{"formula": "N₂SiZn", "sg": "P3m1", "xc": "PBE+D3(BJ)", "bulk elastic modulus [GPa]": 180}